Within ωB97M-V//ωB97X-D3(BJ), the gas-phase dissociative ionization e⁻ + RuMe(CO)2 → Ru(CO)2⁺ + CH3 + 2 e⁻ (remark: not checked against measurements) is found to have a thermodynamic energy threshold E_thr at 0 K of 9.51 eV.

Within BEEF-vdW on rev-vdW-DF2 geometries, an ordered monolayer of the amine C6H7N (R-NH2 → RNH2*, R = phenyl) on pristine Ru(0001) (4.54 molecules/nm², 2 per cell) (remark: this kind of calculation missed its lab check; such changes were mostly too negative; not every molecule is bonded to the surface) is found to have a work function difference (coated minus uncoated) of -1.31 eV.

Nb-doped 2H-WS2 (P63/mmc) with 4.17% of W sites substituted (7.7×10²⁰ cm⁻³) (bulk layered crystal, periodic array of neutral dopants, at the undoped r2SCAN+rVV10 lattice, site symmetry -6m2) was studied in r2SCAN+rVV10 (remark: not checked against measurements), where its mean bond distance between the niobium atom and its first neighbours equals 2.446 Å, its displacement Δr of Nb relative to the host lattice site equals 0.00 Å and its mean radius R1 of the replaced atom's first coordination shell in the dopant-free host equals 2.409 Å.

Within a collision-limit estimate on PBE0-D3(BJ), the gas-phase reaction Ti(NEtMe)(OMe)3 → Ti(NEtMe)(OMe)2 + OMe (remark: not checked against measurements) is found to have a log10 of the upper limit to the high-pressure-limit rate constant (s⁻¹) at 200 °C of -23.2, a log10 of the upper limit to the high-pressure-limit rate constant (s⁻¹) at 300 °C of -15.8 and a log10 of the upper limit to the high-pressure-limit rate constant (s⁻¹) at 400 °C of -10.6.

Within HISS, interstitial C in β-Si3N4 (P63/m) (net spin 1 μB at charge -3 and 0 μB at charge -4, in a metastable form at charge -3) (remark: one charge is never the lowest (negative U); the same atoms are lower as another defect; an unsure charge correction; such values missed their lab check) is found to have a reorganization energy in charge state -3, from the optimized geometry of charge state -4 of 1.43 eV, a dimensionless Huang–Rhys coupling constant S for the defect relaxing in charge state -3 from its charge -4 geometry of 21, an effective phonon energy ħΩ in charge state -3, along the -3/-4 configuration coordinate of 63 meV, a reorganization energy in charge state -4, from the optimized geometry of charge state -3 of 1.75 eV, a dimensionless Huang–Rhys coupling constant S for the defect relaxing in charge state -4 from its charge -3 geometry of 21 and an effective phonon energy ħΩ in charge state -4, along the -3/-4 configuration coordinate of 79 meV.

Within HSE06 on r2SCAN geometries, the 24 Zn atoms in In-Ga-Zn oxide (amorphous, 3:1:2 metal atomic ratio) (melt-quench model no. 2, without defects) (remark: such values missed their lab check; a learned potential made the glass) is found to have a mean abs(C_Q) of Zn-67 over all sites of 20.2 MHz, a ⁶⁷Zn QCC C_Q (mean magnitude over the 20 atoms with oxygen coordination number 4) of 20.1 MHz and a ⁶⁷Zn QCC C_Q (mean magnitude over the 4 atoms with oxygen coordination number 5) of 21.0 MHz.

an interstitial O2 molecule in amorphous Ga-Zn oxide (Ga:Zn = 2:1) (at a site beside a void where it rests at charge 0 as a triplet O2 molecule, with O bonded to Zn at 2.34 Å, and O bonded to no metal) was studied in DD-PBE0 (remark: a learned potential made the glass; not checked against measurements, and a related check on crystals missed; one site in one model; includes a lasting rearrangement of the glass), where its (0/−2) CTL below the CBM equals 1.44 eV and its (0/−1) CTL below the CBM equals 1.73 eV.

Within CCSD(T) with measured sublimation enthalpies, the reaction IrH(PF3)4(g) + 23/2 H2(g) → Ir(s) + 4 PH3(g) + 12 HF(g) is found to have a ΔrH(298 K) of 7.87 eV.

Within rev-vdW-DF2, AlHF(ads) → AlF(ads) + H(ads) on Al-terminated Al3Ta(110) (remark: the saddle has no imaginary mode on a rigid slab) is found to have a d(Al–H) at the transition state for the bond being cleaved of 2.45 Å, a net QTAIM charge on the adsorbate in the transition state of -0.72 e and a zero-point energy correction to the forward activation energy of -0.05 eV.

The V_Si-N_Si associate in diamond cubic elemental silicon (total magnetization (μB): 0 for q = +1, 1 for q = 0) was studied in r2SCAN (remark: such values missed their lab check), where its reorganization energy in charge state +1, from the optimized geometry of charge state 0 equals 0.12 eV, its dimensionless Huang–Rhys coupling constant S for the defect relaxing in charge state +1 from its charge 0 geometry equals 10, its effective phonon energy ħΩ in charge state +1, along the +1/0 configuration coordinate equals 12 meV, its reorganization energy in charge state 0, from the optimized geometry of charge state +1 equals 0.17 eV, its dimensionless Huang–Rhys coupling constant S for the defect relaxing in charge state 0 from its charge +1 geometry equals 13 and its effective phonon energy ħΩ in charge state 0, along the +1/0 configuration coordinate equals 13 meV.

An O atom (bonded to 1 Ga and 3 Zn; to 1 Ga and 2 Zn without the defect; 2.20 Å from the defect) at an O vacancy (charge +2; the missing O was bonded to 2 In and 2 Zn; nearest metals Zn at 2.0 Å, In at 2.2 Å, In at 2.5 Å, Zn at 2.6 Å and Ga at 3.1 Å) in glassy InGaZnO4 was studied in LAK on r2SCAN geometries (remark: such values missed their lab check; a learned potential made the glass; includes a lasting rearrangement of the glass), where its ¹⁷O NMR quadrupolar coupling parameter C_Q equals 1.78 MHz.

Br-doped 2H-MoS2 (P63/mmc, 6.25% of S sites substituted, 2.3×10²¹ cm⁻³) (layered bulk, periodic dopants (q = 0), undoped r2SCAN+rVV10 cell, w/o SOC) was studied in HSE06 on r2SCAN+rVV10 geometries (remark: this method missed its lab check), where its calculated Eg(charged) − Eg(neutral) for the undoped host with as many extra electrons in jellium equals -0.022 eV, its electron effective mass from the plasma frequency (undoped host in jellium, same n) equals 0.768 m_0 and its unscreened Drude plasma energy with the dopants replaced by jellium at the same free-electron density equals 2.03 eV.

Within ωB97X-D3(BJ), gaseous Ag(PMe3)⁺ (singlet, cation of: (trimethylphosphine)silver) is found to have a Hirshfeld charge on Ag of 0.50 e and a Hirshfeld charge on the trimethylphosphine ligand of 0.50 e.

Within r2SCAN, molybdenum (Im-3m) (under (112)[11-1] shear, all other stress components relaxed) is found to have a bond length d of the most stretched Mo–Mo pair at a shear strain of 17.5% of 3.000 Å, a bond length d of the most stretched Mo–Mo pair at a shear strain of 21% of 3.059 Å and a bond length d of the most stretched Mo–Mo pair at a shear strain of 24.5% of 3.116 Å.

Within ωB97M(2) with measured sublimation enthalpies and rev-vdW-DF2's formation energy of the solid, the reaction Ti(N(CH3)2)4(g) + 3 [Al(CH3)2Cl]2(g) + 5/2 H2(g) → Al3Ti(s) + 3 Al(CH3)Cl2(g) + 4 CH3NCH2(g) + 9 CH4(g) (remark: the same calculation in ωB97M-V missed its lab check) is found to have a ΔrH(298 K) of 3.48 eV.

Within r2SCAN on r2SCAN+rVV10 geometries, a surface O atom (bonded to 3 Hf, and to Hf of the adsorbate; 1.3 Å below the adsorbate-free surface's top heavy atom) beside the adsorbed product of the step O-Hf(NMe2)3* + H2O → O-Hf(NMe2)2(OH)* + HNMe2 (earlier: Hf(NMe2)4 binds at O-H and loses NMe2 as HNMe2) on hydroxylated monoclinic HfO2(-111), with 2.3 terminal OH and 2.3 bridging OH per nm² (coverage 0.76 per nm²) (remark: the product may have lower forms) is found to have a ground-state Bader charge of O of -1.37 e and a Bader charge of O with the core hole (hole charge included) of -0.83 e.

Within RPBE on r2SCAN geometries, Zr on Ti's site in amorphous Ti42C17N41 (mean over sites) (remark: not checked against measurements; a learned potential made the glass; sites were chosen for an easy hop of the host's atom) is found to have a migration barrier into a neighboring Ti vacancy of 0.97 eV.

Within r2SCAN, interfacial O at coincident Ru(0001)/TaN(0001) (WC type, N-terminated) (1 solute per 1.01 nm², 16:13 surface unit cell match, twist angle 13.9°, TaN strain 2.2% and 2.2%) (remark: not checked against measurements; an idealized interface, with no sites tried inside the TaN) is found to have a segregation energy at the most stable site, relative to an interstitial site in bulk Ru (negative = favorable segregation) of -2.10 eV.

Ag_i in 4H-carborundum (P63mc) (overall spin moment 1 μB when the defect charge is 0, 0 μB when it is -1, metastable arrangement when it is 0) was studied in r2SCAN + one-dimensional multiphonon theory with HSE06 coupling (remark: one charge is never the lowest (negative U); from an extrapolated curve; other routes probably dominate; such values missed their lab check badly, and real capture can be far faster), where its direct nonradiative multiphonon hole capture cross section at T = 300 K, initial charge state -1 equals 2e-22 cm².

Within rev-vdW-DF2, an ordered monolayer of the amine C8H19N (R-NH2 → RNH2*, R = octyl) on pristine W(110) (remark: this kind of calculation missed its lab check) is found to have a surface coverage that minimizes the energy per molecule (out of 3.54, 4.04 and 4.72) of 3.54 molecules/nm².

Within RPBE on rescaled r2SCAN geometries, a free-standing 0.72 nm thick (100) film of NiAl (Pm-3m) (5 atomic layers, both faces Al-terminated, with 6.1 Cl atoms/nm² adsorbed in an ordered layer on the top face, 300 K, current along [011]) (remark: not checked against measurements) is found to have a width-normalized ballistic conductance of 7.94 G₀/nm, a G_ballistic/A of 0.844 ×10¹⁵ S/m², a specific ballistic conductance (G/A) divided by its bulk value of 0.846 and a fraction of bulk conductivity at the same constant scattering time of 0.837.

A W atom (bonded to 1 O at 2.27 Å, 8 W at 2.60 to 3.40 Å and 1 Al at 2.73 Å; in the electrode's outer plane) in a stack of W(110)/a-Al2O3/W(110) stack with 6.2 extra O atoms per nm² was studied in r2SCAN ΔSCF (remark: atoms' shifts narrowly missed their lab check; one small model of the interface; the stack has a lower, rebuilt form), where its W 4f7/2 binding energy relative to the Fermi level, calibrated to one measured line equals 30.92 eV and its W 4f CLS vs. mean BE inside the electrode equals -0.19 eV.

Within HSE06-D3(BJ)//r2SCAN+rVV10, the etch step (*O)Si(OH)3 + HF(g) → *OH + SiF(OH)3(g) (HF breaking the last Si-O back bond; once the site has reacted with 2 H2O) on a-SiO2 with 4.1 surface OH sites per nm² (initial coordination shell of the reacting Si: 4 O at 1.61, 1.61, 1.63 and 1.65 Å, scissile bond 1.63 Å, supercell area 1.45 nm²) (remark: r2SCAN+rVV10 missed its lab check on barriers; one patch of a glass that a learned potential made; one site of one small amorphous model; the surface is metastable, as it has a lower form) is found to have an energy barrier from the adsorbed reactants to the transition state of 1.58 eV, a ΔE‡ measured from the separated reactants of 0.93 eV and an energy barrier for the back reaction from the adsorbed product complex of 1.67 eV.

Within HSE06 on r2SCAN+rVV10 geometries, polar orthorhombic (Pca21) HfO2 with Ca on 3.12% of the cation sites and compensating vacancies on 1.56% of the O sites ((111) film at 0% biaxial strain, one quasi-random Hf31CaO63 cell, uniform polarization reversal through the tetragonal structure) is found to have a calculated E_gap (at the transition state) of 5.78 eV.